Calculated properties

| Formula | Symmetry | Method | Calculated E$_g$ [eV] |
|---|---|---|---|
| FHfO$_3$Sc | P2$_1$/c | hybrid DFT (HSE06) | 5.49 |
| GaNa$_{26}$Nb$_7$O$_{32}$ | P1 | hybrid DFT (HSE06) | 4.61 |